Neutral C in an interstitial position (C_{i}) in BaPtSi3 in #107 (25-atom supercell) was studied in r²SCAN+rVV10, where its density of states within about 0.4 eV of the Fermi level equals 0.313 states/eV per atom. Within GFN1-xTB (tight binding), a neutral Nb vacancy in a sheet of NbWS3Se (36-atom cell) is found to have a density of states within about 0.4 eV of the Fermi level of 0.559 states/eV per atom.